DFT results

Bi3Y2La3 (space group No. 193); r2SCAN+rVV10; ΔH_f -0.94 eV per atom